{"formula": "orthorhombic ScAlN₂", "sg": "Pna2₁, No. 33", "xc": "PBE", "volume per atom [Å3/atom]": 12.3}